Computed values

InP(110) surface carrying 4.1 adsorbed fluorine atoms per nm², with no adsorbates beforehand, 1.47 nm² cell | r²SCAN+rVV10 (remark: a rebuilt layer, which a real surface needn't reach; from a provisional projection) | mean ICOHP in the starting surface of the indium–phosphorus back bonds that remain intact, surface In subsequently bonded to 2 added F -4.53 eV | average In-P back-bond ICOHP after surface modification (unbroken bonds, surface In with 2 added F) -4.69 eV